Simulation summary

compound & space group & case & method & remark & result \\
\hline
rhombohedral cadmium(II) sulfide & R3m & Bi$_{S}$ (site 3 of 3), sublattice concentration 1/12 & DFT-r2SCAN & doubtful: the moment doesn't fit the electron count, so bands are partly filled on this k-mesh & calculated HOMO-LUMO gap 0.000 eV \\
Cs2Ti2Te3Se & P1 & - & SevenNet-0 (machine-learned potential) & - & bulk modulus K 11 GPa \\